Computed values

Task: estimate the r2SCAN+rVV10 result for a shorted capacitor of wurtzite Al0.67Sc0.33N (0001) between Pt(111) electrodes (8 cation planes thick, ordered alloy with zigzag chains of the rarer cation, fcc Pt strained to fit the film, abrupt single-domain model, polarized from bottom to top, with one added H atom in the top electrode, one per 55 Å², neutral cell, planes counted from the interface that the polarization points away from) (remark: not checked against measurements).
Answer: mean cation Bader charge in cation plane 1 2.23 e, mean cation Bader charge in cation plane 2 2.23 e, mean cation Bader charge in cation plane 3 2.23 e, mean cation Bader charge in cation plane 4 2.23 e, mean cation Bader charge in cation plane 5 2.23 e and mean cation Bader charge in cation plane 6 2.23 e